- rock-salt indium arsenide, substitutional Au impurity at the In site, substituted fraction x = 1/27: r²SCAN a-axis length 5.673 angstrom, mean dopant–neighbour distance over the 6 closest atoms 2.696 angstrom, ΔV$_{atom}$/V$_{atom}$ -0.617 %
- silica (space group P1), substitutional N impurity at the O site (site 7 of 8), substituted fraction x = 1/16: GGA-PBEsol a-axis length 4.986 angstrom, lattice constant b 7.101 angstrom, c-axis lattice parameter 7.216 angstrom, mean dopant–neighbour distance over the 2 closest atoms 1.711 angstrom, ΔV$_{atom}$/V$_{atom}$ 1.065 %
- SnGe$_{2}$Si$_{4}$ (space group Cm): r²SCAN a-axis length 6.939 angstrom, lattice constant b 4.006 angstrom, c-axis lattice parameter 23.07 angstrom
- Ni$_{4}$AgAl$_{5}$ (space group P4/mmm): r²SCAN a-axis length 2.881 angstrom, c-axis lattice parameter 15.19 angstrom, crystal density 6.289 g/cc, average nearest-neighbor distance 2.506 angstrom, minimum interatomic distance 2.461 angstrom
- zinc-blende CdSe (space group F-43m), Pt substituting for Cd, 1 in 16: r²SCAN a-axis length 6.105 angstrom, mean dopant–neighbour distance over the 4 closest atoms 2.486 angstrom, ΔV$_{atom}$/V$_{atom}$ -1.373 %
- zinc aluminum telluride (space group I$\bar{4}$): r²SCAN a-axis length 6.042 angstrom, c-axis lattice parameter 11.90 angstrom; vs measured: a = 5.904, c = 12.05 Å (defect chalcopyrite, 298 K, structure type marked uncertain)
- Y2IrRh (space group P4/mmm), Pt substituting for Rh, 1 in 8: r²SCAN a-axis length 4.871 angstrom, c-axis lattice parameter 3.371 angstrom, mean dopant–neighbour distance over the 8 closest atoms 2.975 angstrom, ΔV$_{atom}$/V$_{atom}$ 0.331 %
- Mg3N2 (space group Ia-3), Se substituting for N (site 1 of 2), 1 in 16: r²SCAN a-axis length 10.10 angstrom, mean dopant–neighbour distance over the 6 closest atoms 2.523 angstrom, ΔV$_{atom}$/V$_{atom}$ 5.283 %
- WP2 (space group Cmc21), Ag substituting for W, 8.33% Ag: r²SCAN a-axis length 3.187 angstrom, lattice constant b 11.26 angstrom, c-axis lattice parameter 5.019 angstrom, mean dopant–neighbour distance over the 7 closest atoms 2.610 angstrom, ΔV$_{atom}$/V$_{atom}$ 1.516 %
- ZrTi$_{2}$N$_{3}$ (space group P$\bar{3}$m1), substitutional Pb impurity at the Zr site, substituted fraction x = 1/8: r²SCAN a-axis length 3.090 angstrom, c-axis lattice parameter 15.26 angstrom, mean dopant–neighbour distance over the 6 closest atoms 2.424 angstrom, ΔV$_{atom}$/V$_{atom}$ 1.680 %
- La$_{2}$Pd$_{4}$GeAs$_{3}$ (space group C222): r²SCAN a-axis length 6.210 angstrom, lattice constant b 6.219 angstrom, c-axis lattice parameter 10.14 angstrom
- MgScNb$_{2}$N$_{4}$ (space group P2/m), substitutional O impurity at the N site (next to 2 Mg, 3 Nb and 1 Sc), substituted fraction x = 1/16: r²SCAN (remark: doubtful: the cells may differ in a second way, such as a distortion that only some of them made, so their differences needn't come from the stated change) a-axis length 5.360 angstrom, lattice constant b 3.072 angstrom, c-axis lattice parameter 5.511 angstrom, mean dopant–neighbour distance over the 6 closest atoms 2.301 angstrom, ΔV$_{atom}$/V$_{atom}$ 0.733 %